the study of a defect (r2SCAN+rVV10, against HSE06's band edges) run on mercury beryllium telluride HgBe3Te4 in #215, interstitial H atom finished: defect formation enthalpy at mid-gap EF under the growth conditions most favourable to the defect = 1.76 eV